Calculations on Ge₈S₃Se₂Te₃ (space group C2/m) with HSE06@PBE yield a calculated band-gap energy of 0.48 eV. With DFT (r2SCAN), we obtain for B₂SbAs (space group Pm) a calculated band-gap energy of 0.86 eV.